First-principles data

ordered LiZnAs₀.₂₅P₀.₇₅ (P-43m, no. 215); DFT-PBE; formation energy -0.55 eV/atom
Sc₂InY₃Al₆N₁₂ (P31m, no. 157); DFT-PBE; formation energy -1.14 eV/atom
CoAgAs₄ (R-3m, no. 166); MACE-MPA-0 (machine-learned potential); formation energy 0.09 eV/atom
Sn2GeSiO8 (Imm2); DFT-PBE (remark: doubtful: it includes the strain energy of another functional's geometry); formation energy -1.76 eV/atom